Calculations on Si: silicon with 1 B, 1 N and 2 H added, and 1 Si removed, structure 90db29 with DFT (r2SCAN) yield an energy difference ΔE with respect to the starting configuration of -3.20 eV.